{"compound": "ZrO2:Zn (Pca2₁, 3.12% cation-site substitution, 1.56% of O sites vacant for charge balance)", "system": "(001) film at +2% biaxial strain, one quasi-random Zr31ZnO63 cell, single domain, axis 1 the long one and 3 along the polarization as counted from fluorite", "method": "r2SCAN meta-GGA", "remark": "not checked against measurements", "elastic stiffness C44 [GPa]": 72, "elastic stiffness C55 [GPa]": 51, "elastic stiffness C66 [GPa]": 83}